Compound, Symmetry, Method, Calculated E_gap [eV]
NbO5V, "Pmn2_1, No. 31", HSE06, 3.26
Cd4S3Se2Sn, "Imm2, No. 44", HISS, 0.00